Calculated properties

Task: estimate the WC result for intermetallic Sc4CoNi3 [P4/mmm, no. 123] (remark: doubtful: it includes the strain energy of another functional's geometry).
Answer: heat of formation -0.5 eV atom⁻¹

Task: estimate the DFT-r2SCAN result for intermetallic Pt8ZrSn7 [P-6m2, no. 187] (far pair).
Answer: electronic density of states near the Fermi level (within about 0.4 eV) 0.403 states/eV per atom and energy of the pair relative to the two isolated defects 0.472 eV

Q: What does DFT-HSE06 give for a neutral vacant tellurium site (Va_Te) (site 3 of 4) in Ba2GeTe5 [Cm, no. 8] (32-atom cell)?
A: The electronic density of states near the Fermi level (within about 0.4 eV) is 0.076 states/eV per atom.

Q: What does r2SCAN-L give for a neutral vacant ruthenium site (Va_Ru) (next to 8 Al, 1 Co and 5 Ru) in intermetallic Ru3CoNiAl5 [P4mm, no. 99] (40-atom cell, from the pure elements) (remark: doubtful: it includes the strain energy of another functional's geometry)?
A: The formation energy E_f is 1.3 eV.

Task: estimate the MACE-MPA-0 (machine-learned potential) result for SrMgPdGe2 (strontium magnesium palladium germanide) [I-4m2, no. 119] (remark: without LO-TO splitting).
Answer: ω_max(Γ) 256 cm^-1

Task: estimate the DFT-HSE06 result for a (110) slab of intermetallic MgAgSn [I4/mmm, no. 139] (6.8 Å film).
Answer: WF 4.2 eV

Q: What does r2SCAN+rVV10 give for a substitutional nickel impurity at the tantalum site (Ni_Ta) in 1T-tantalum disulfide [P-3m1, no. 164] (1 in 9)?
A: The substitutional energy is 2.3 eV.

Q: What does DFT-r2SCAN give for a (010) slab of Mg6SSe5 [C2/m, no. 12] (5.7 Å film)?
A: The ionization energy is 4.8 eV.

Task: estimate the DFT-HSE06 result for a neutral S vacancy (site 1 of 3) in Li2SnGeS4 [Cm] (32-atom cell, from the pure elements).
Answer: formation energy E_f 1.9 eV

Task: estimate the DFT-r2SCAN result for a neutral V-on-Au antisite in V4AuSiC2 [P-6m2] (32-atom cell, from the pure elements).
Answer: formation energy E_f 0.2 eV

Task: estimate the PET-OMat-S (machine-learned potential) result for Y3Rh2NiIn3 [P-62m].
Answer: heat of formation -0.7 eV atom⁻¹

Task: estimate the DFT-r2SCAN result for neutral molybdenum on the tantalum site (Mo_Ta) (site 1 of 2) in Ta2W2MoSi10 (tantalum tungsten molybdenum silicide) [Fmm2, no. 42] (45-atom cell).
Answer: electronic density of states near the Fermi level (within about 0.4 eV) 0.212 states/eV per atom

Task: estimate the rMS-RPBEl result for a (111) slab of intermetallic VRu3 [Pm-3m, no. 221] (6.5 Å film) (remark: doubtful: it includes the strain energy of another functional's geometry).
Answer: γ_surf 2.5 J m⁻²

Q: What does rev-vdW-DF2 give for a 2D sheet of SbSe2 [P-3m1, no. 164] (1 layer)?
A: The WF is 5.5 eV.

Q: What does DFT-HSE06 give for a (11-20) slab of CsTlZn2Sb2 (cesium thallium zinc antimonide) [P-3m1, no. 164] (11.3 Å film)?
A: The ionization energy is 3.8 eV.

Task: estimate the DFT-HSE06 result for intermetallic La3Pd8Cu [Cm, no. 8].
Answer: electronic density of states near the Fermi level (within about 0.4 eV) 0.295 states/eV per atom

Task: estimate the DFT-HSE06 result for a (010) slab of HfNb2B4 (hafnium niobium boride) [Immm, no. 71] (8.3 Å film).
Answer: electronic density of states near the Fermi level (within about 0.2 eV) 0.413 states/eV per atom

Task: estimate the DFT-r2SCAN result for the (010) surface of Y2PdCuAl4 [Amm2] (4.2 Å film).
Answer: WF 3.8 eV

Q: What does OFR2 give for neutral magnesium on the silicon site (Mg_Si) in Mg3Y3CuSi2 (magnesium yttrium copper silicide) [P-62m, no. 189] (27-atom cell, from the pure elements) (remark: doubtful: it includes the strain energy of another functional's geometry)?
A: The formation energy E_f is 2.4 eV.

Task: estimate the WC result for a (10-10) slab of CaSn2Te3 (calcium tin telluride) [P-3m1, no. 164] (7.7 Å film).
Answer: ionization energy 4.8 eV

Task: estimate the optB86b-vdW result for Rh2Nb2AsP [P2_1/m, no. 11] (remark: doubtful: it includes the strain energy of another functional's geometry).
Answer: heat of formation -0.7 eV atom⁻¹

Task: estimate the r2SCAN-L result for a bismuth substitutional on iridium in cubic Sc₂Ir₂O₇ [Fd3̄m] (1-in-8 replacement) (remark: doubtful: it includes the strain energy of another functional's geometry).
Answer: substitutional energy -0.1 eV

Task: estimate the rev-vdW-DF2 result for a 2D sheet of CrSb3S8 [R-3m, no. 166] (1 layer).
Answer: WF 5.5 eV

Task: estimate the HSEsol result for the (110) surface of NbW4Mo5 [P4/mmm] (8.9 Å film) (remark: doubtful: it includes the strain energy of another functional's geometry).
Answer: γ_surf 3.6 J m⁻²